Simulation summary

r2SCAN gives diniobium pentoxide (P4_12_12) a theoretical Kane energy parameter of the lowest vertical band-to-band transition of 0.04 eV.